Calculated properties

tetragonal Li4RhBeH4 (space group P4/nmm) by a learned potential, on a structure that the potential relaxed and DFT didn't → volume after relaxation with a machine-learning interatomic potential instead of DFT 8.59 Å3/atom, MLIP formation energy (MLIP-relaxed structure, no DFT relaxation) -0.382 eV atom⁻¹, machine-learned force field energy above the hull of competing phases (MLFF-optimised geometry, not optimised by DFT) 124 meV atom⁻¹
CaMgBO3F (space group Pnma) by a learned potential, on a structure that the potential relaxed and DFT didn't → volume after relaxation with a machine-learning interatomic potential instead of DFT 11.08 Å3/atom, MLIP formation energy (MLIP-relaxed structure, no DFT relaxation) -3.310 eV atom⁻¹, machine-learned force field energy above the hull of competing phases (MLFF-optimised geometry, not optimised by DFT) 43 meV atom⁻¹
rhombohedral CoPd3S (space group R-3c) by a learned potential, on a structure that the potential relaxed and DFT didn't → volume after relaxation with a machine-learning interatomic potential instead of DFT 13.60 Å3/atom, MLIP formation energy (MLIP-relaxed structure, no DFT relaxation) -0.161 eV atom⁻¹, machine-learned force field energy above the hull of competing phases (MLFF-optimised geometry, not optimised by DFT) 79 meV atom⁻¹
rhombohedral Mg7NiMn6O14 (space group R-3) by a learned potential, on a structure that the potential relaxed and DFT didn't → volume after relaxation with a machine-learning interatomic potential instead of DFT 9.88 Å3/atom, MLIP formation energy (MLIP-relaxed structure, no DFT relaxation) -2.507 eV atom⁻¹, machine-learned force field energy above the hull of competing phases (MLFF-optimised geometry, not optimised by DFT) 20 meV atom⁻¹
orthorhombic Hf2GeO2 (space group Amm2) by a learned potential, on a structure that the potential relaxed and DFT didn't → volume after relaxation with a machine-learning interatomic potential instead of DFT 14.23 Å3/atom, MLIP formation energy (MLIP-relaxed structure, no DFT relaxation) -2.343 eV atom⁻¹, machine-learned force field energy above the hull of competing phases (MLFF-optimised geometry, not optimised by DFT) 294 meV atom⁻¹
triclinic Li11AsCl8 (space group P1) by a learned potential, on a structure that the potential relaxed and DFT didn't → volume after relaxation with a machine-learning interatomic potential instead of DFT 18.74 Å3/atom, MLIP formation energy (MLIP-relaxed structure, no DFT relaxation) -1.800 eV atom⁻¹, machine-learned force field energy above the hull of competing phases (MLFF-optimised geometry, not optimised by DFT) 73 meV atom⁻¹
orthorhombic BeSi2O5 (space group I222) by a learned potential, on a structure that the potential relaxed and DFT didn't → volume after relaxation with a machine-learning interatomic potential instead of DFT 13.29 Å3/atom, MLIP formation energy (MLIP-relaxed structure, no DFT relaxation) -3.113 eV atom⁻¹, machine-learned force field energy above the hull of competing phases (MLFF-optimised geometry, not optimised by DFT) 72 meV atom⁻¹
cubic AgIn4GeSb3 (space group P-43m) by a learned potential, on a structure that the potential relaxed and DFT didn't → volume after relaxation with a machine-learning interatomic potential instead of DFT 29.52 Å3/atom, MLIP formation energy (MLIP-relaxed structure, no DFT relaxation) -0.024 eV atom⁻¹, machine-learned force field energy above the hull of competing phases (MLFF-optimised geometry, not optimised by DFT) 116 meV atom⁻¹
tetragonal Ta3Mn2In3 (space group P4/mmm) by a learned potential, on a structure that the potential relaxed and DFT didn't → volume after relaxation with a machine-learning interatomic potential instead of DFT 18.09 Å3/atom, MLIP formation energy (MLIP-relaxed structure, no DFT relaxation) 0.011 eV atom⁻¹, machine-learned force field energy above the hull of competing phases (MLFF-optimised geometry, not optimised by DFT) 107 meV atom⁻¹
triclinic LiSi5BO12 (space group P1) by a learned potential, on a structure that the potential relaxed and DFT didn't → volume after relaxation with a machine-learning interatomic potential instead of DFT 12.07 Å3/atom, MLIP formation energy (MLIP-relaxed structure, no DFT relaxation) -3.053 eV atom⁻¹, machine-learned force field energy above the hull of competing phases (MLFF-optimised geometry, not optimised by DFT) 38 meV atom⁻¹
rhombohedral Ta7Al6 (space group R-3m) by a learned potential, on a structure that the potential relaxed and DFT didn't → volume after relaxation with a machine-learning interatomic potential instead of DFT 16.45 Å3/atom, MLIP formation energy (MLIP-relaxed structure, no DFT relaxation) -0.226 eV atom⁻¹, machine-learned force field energy above the hull of competing phases (MLFF-optimised geometry, not optimised by DFT) 67 meV atom⁻¹
trigonal ScBe2CN (space group P3m1) by a learned potential, on a structure that the potential relaxed and DFT didn't → volume after relaxation with a machine-learning interatomic potential instead of DFT 8.61 Å3/atom, MLIP formation energy (MLIP-relaxed structure, no DFT relaxation) -0.957 eV atom⁻¹, machine-learned force field energy above the hull of competing phases (MLFF-optimised geometry, not optimised by DFT) 103 meV atom⁻¹